KIrS2 [#164] (on the lattice of KIrSe2) was studied in optB88-vdW, where its theoretical energy gap equals 1.04 eV.

Ir3Rh [P4/mmm] was studied in vdW-DF-C09, where its mean density of states in a window of roughly ±0.2 eV centred on EF equals 1.004 states/eV per atom and its average electron speed at the Fermi level equals 5.649 10⁵ m/s.

Bi4S4I3Cl [#156] was studied in HSE06+D3(BJ), where its modulus of rigidity (Hill average) equals 14.26 GPa, its isotropic Young's modulus in the Voigt–Reuss–Hill (VRH) scheme equals 36.32 GPa, its second-order elastic constant C11 equals 66.18 GPa, its second-order elastic constant C12 equals 22.22 GPa, its second-order elastic constant C13 equals 13.19 GPa and its second-order elastic constant C33 equals 30.98 GPa.

Within DFT-r2SCAN, GaCuO2 [C2/m] is found to have a maximum zone-centre vibrational frequency of the computational cell of 727.5 cm-1.

Within rVV10, GeClBr [C2/m] (at 2 GPa) is found to have a theoretical Eg^dir of 2.117 eV.

NaAg3Br3I [#123] was studied in PET-OMAD-S (machine-learned potential), where its bulk modulus equals 40 GPa.

1T-PdSe2 [P-3m1] (-2% uniaxial strain along [0001]) was studied in DFT (LDA), where its mean density of states in a window of roughly ±0.2 eV centred on EF equals 0.409 states/eV per atom, its average electron speed at the Fermi level equals 5.883 10⁵ m/s, its total energy per atom referenced to zero strain equals 1.632 meV per atom and its stress along the uniaxial loading direction (positive for tension) equals -1.404 GPa.

Within DFT-PBEsol, AlSiCN [#156] (+1.2% biaxial strain in the (0001) plane) is found to have an εs of 10.2.

Within DFT-PBEsol, MgHg6Te7 [R3m] (-0.8% uniaxial strain along [0001]) (remark: without LO-TO splitting) is found to have an ω_max(Γ) of 255 cm-1.

Pt2NiGa [#123] (+4.5% shear strain between [001] and [100]) was studied in DFT-r2SCAN, where its theoretical energy gap equals 0.00 eV.

Na2ThAs2 [P-3m1] was studied in LC-ωPBE, where its theoretical Eg^dir equals 6.491 eV, its modulus of rigidity (Hill average) equals 33.51 GPa, its isotropic Young's modulus in the Voigt–Reuss–Hill (VRH) scheme equals 82.70 GPa, its second-order elastic constant C11 equals 112.8 GPa, its second-order elastic constant C12 equals 33.55 GPa and its second-order elastic constant C13 equals 28.96 GPa.

SrCaPd2Si2 [#99] was studied in DFT-PBEsol, where its average volume per atom equals 21.1 Å³ per atom.

Ag2CuSbSe4 [I-4] was studied in SCAN0, where its average volume per atom equals 25.5 Å³ per atom.

Within DFT (LDA), BaPtAl3 [#107] (on the lattice of BaPtSi3) is found to have a mean density of states in a window of roughly ±0.2 eV centred on EF of 0.621 states/eV per atom.

Within DFT (LDA), La2CuSi3 [#187] (remark: doubtful: it includes the strain energy of another functional's geometry) is found to have a formation energy of -0.68 eV/atom.

Within DFT-r2SCAN, Rb2I2BrCl [#8] (+1.12% shear strain between [001] and [010]) is found to have a theoretical Eg^dir of 2.306 eV.

Cd2HfO4 [C2/m] (+1.5% biaxial strain in the (001) plane) was studied in DD-RSH-CAM, where its theoretical Eg^dir equals 4.298 eV.

Within DFT-r2SCAN, Zn4S2SeTe [#156] is found to have a formation energy of -0.79 eV/atom.

Within DFT-r2SCAN, ZnTiO3 [Cmc21] (+3% uniaxial strain along [010]) is found to have a total energy per atom referenced to zero strain of 4.612 meV per atom and a stress along the uniaxial loading direction (positive for tension) of 4.528 GPa.

Within DD-RSH-CAM, cubic rubidium sulfide is found to have a theoretical energy gap of 4.16 eV.

Mg5S4Te [#119] was studied in SevenNet-0 (machine-learned potential), where its formation energy equals -1.29 eV/atom.

Li3Sr3P2Sb [#189] was studied in vdW-DF2, where its bulk modulus equals 37 GPa.

Within DFT-PBEsol, ScP2 [P6/mmm] is found to have an average volume per atom of 16.1 Å³ per atom.

Within PET-OMat-S (machine-learned potential), NbMo6 [#166] is found to have an average volume per atom of 16.1 Å³ per atom.

IrBiS [#29] was studied in mTASK, where its theoretical Eg^dir equals 1.390 eV.

Within DFT-PBEsol, CuGa3As2Se2 [#115] (at 3 GPa) is found to have an average volume per atom of 21.2 Å³ per atom.

HfZrSn2Se4Te4 [#12] was studied in rVV10, where its mean density of states in a window of roughly ±0.4 eV centred on EF equals 0.248 states/eV per atom, its modulus of rigidity (Hill average) equals 16.70 GPa, its isotropic Young's modulus in the Voigt–Reuss–Hill (VRH) scheme equals 42.76 GPa, its maximum zone-centre vibrational frequency of the computational cell equals 222.1 cm-1, its formation energy referenced to the P-3m1 phases of HfSnSe2Te2 and ZrSnSe2Te2 equals 0.178 meV per atom and its VRH Poisson's ratio equals 0.281.

epsilon-Cu3Sn [#59] (+1.6% biaxial strain in the (001) plane) was studied in SevenNet-l3i5 (machine-learned potential), where its lowest zone-center optical phonon frequency (negative if imaginary) equals 69.56 cm-1.

Within DFT-HSE06, PtNiGe2 [#26] is found to have a formation energy of -0.47 eV/atom.

Within DFT-PBEsol, MgSi5 [#187] is found to have a bulk modulus of 80 GPa.

Within DFT-HSE06, Ba2GaO3Cl [#129] is found to have a theoretical energy gap of 3.39 eV.

CdZnGa6 [#123] was studied in DFT-PBEsol, where its lowest zone-center optical phonon frequency (negative if imaginary) equals 28.17 cm-1.